rev-vdW-DF2 run on monoclinic VReNbS6 in Cm, monoclinic finished: mean bond length between the Re site and its 6 nearest neighbours = 2.394 Å